Compound; Theory; Remark; log10 of the reverse rate constant in s⁻¹ at 300 °C, per site at unit coverages
reaction Al(CH3)2(Cp)* → Al(CH3)2* + (Cp)* on Al-terminated Al3Ti(110); harmonic transition-state theory on optB88-vdW//rev-vdW-DF2; "the same calculation in rev-vdW-DF2 missed its lab check on barriers; a reactant or product has no intact minimum"; 4.6